{"formula": "an O vacancy with added N near the interface of amorphous Al2O3 on ZnO(11-20)", "case": "0.5 Å into the ZnO from interface 1", "xc": "HISS", "remark": "one site in one model; shallow levels aren't counted; the defect moves or rebonds away from this site; includes a wider rearrangement of the stack; a more oxidized form may be more stable; a charge that is stable in HSE06 wasn't tried in r2SCAN; its depth differs with its charge", "preferred charge state in the p-type limit (Fermi level at the ZnO VBM) [e]": 5, "equilibrium charge state with E_F at the conduction band edge of ZnO [e]": -1}